{"formula": "BiVCl6", "sg": "R-3, no. 148", "xc": "DFT (PBEsol)", "volume [Å3/atom]": 24.1}
{"formula": "Y2Al3Si2", "sg": "C2/m, no. 12", "case": "-2.4% equibiaxial strain in (100)", "xc": "mBEEF", "theoretical electronic band gap [eV]": 0.00}
{"formula": "calcium hexaboride (CaB6)", "sg": "Pm-3m, no. 221", "xc": "MS0", "remark": "doubtful: the gap is so narrow that the bands may be crossed or inverted", "theoretical electronic band gap [eV]": 0.12, "experiment": "band gap 1.0 eV (at X point, approximate, ARPES)"}
{"formula": "Ni3GaVSe8", "sg": "R3m, no. 160", "xc": "PBEsol+DMFT", "maximum PM-phase persistent d-shell moment [Bohr magnetons]": 0.193, "largest instantaneous d-electron local moment [Bohr magnetons]": 1.804, "quasiparticle mass enhancement": 1.290}
{"formula": "C12H10P2Te2", "sg": "P1, no. 1", "case": "at 6 gigapascals", "xc": "r2SCAN+D3(BJ)", "remark": "doubtful", "hole effective mass m_h* harmonically averaged over directions [m_0]": 0.478}
{"formula": "rock-salt tantalum carbide", "sg": "Fm-3m, no. 225", "case": "+1.6% equibiaxial strain in (001)", "xc": "rVV10", "density of states within about 0.2 eV of the Fermi energy [states/eV per atom]": 0.329, "average v_F [10⁵ m/s]": 9.254, "mean in-plane stress (negative in compression) [GPa]": 11.67}
{"formula": "Ga4N2PAs", "sg": "P3m1", "xc": "r2SCAN meta-GGA", "remark": "doubtful: the result may have an error that comes from the set-up or the analysis", "mean distance between the Ga site and its first-shell neighbors [Å]": 2.109}
{"formula": "Y3ZnGa2", "sg": "I4/mmm", "case": "I4/mmm order with 67% unlike pairs", "xc": "r2SCAN meta-GGA", "density [g/cm³]": 5.778, "average nearest-neighbour interatomic distance [Å]": 3.077, "lattice parameter a [Å]": 5.026, "lattice parameter c [Å]": 21.46}
{"formula": "CdSnSTe", "sg": "P4/mmm", "case": "at 2 GPa", "xc": "DFT-LDA", "density of states within about 0.2 eV of the Fermi energy [states/eV per atom]": 0.176, "average v_F [10⁵ m/s]": 7.699}
{"formula": "Y3NiLiCuAl3", "sg": "P-62c, no. 190", "case": "ε_biax = +2.4% in the (0001) plane, all other strains zero", "xc": "DFT-LDA", "theoretical electronic band gap [eV]": 0.00}
{"formula": "C24H16F4I2N2", "sg": "P-1, no. 2", "case": "-1.2% uniaxial deformation along [010]", "xc": "rVV10", "remark": "doubtful: the cells may differ in a second way, such as a distortion that only some of them made, so their differences needn't come from the stated change", "hole effective mass m_h* harmonically averaged over directions [m_0]": 4.315, "uniaxial stress (+ tensile, − compressive) [GPa]": 0.058}
{"formula": "Mg4ZnS5", "sg": "R3m, no. 160", "case": "at the lattice parameters of Mg4ZnSe5", "xc": "HSE06 hybrid DFT", "theoretical electronic band gap [eV]": 3.25}
{"formula": "Ba5Hf4O13", "sg": "I4/mmm, no. 139", "xc": "DFT (PBEsol)", "remark": "doubtful", "hole effective mass m_h* harmonically averaged over directions [m_0]": 1.452}
{"formula": "WSiO4", "sg": "Pmmm, no. 47", "case": "Pmm2 configuration, 50% heteroatomic pairs", "xc": "r2SCAN meta-GGA", "density of states within about 0.4 eV of the Fermi energy [states/eV per atom]": 0.303}
{"formula": "FeCo3", "sg": "P4/mmm, no. 123", "case": "at the lattice parameters of FeRu3", "xc": "HISS", "theoretical electronic band gap [eV]": 0.00}
{"formula": "Li2MgPbS4", "sg": "I-4, no. 82", "xc": "PET-MAD-S 1.6 (machine-learned potential)", "volume [Å3/atom]": 23.0}